## InGa2Ge2 (space group I4/mmm)
DFT (r2SCAN) results
interband ε2 (3 eV): 21
interband ε2 (5 eV): 4.1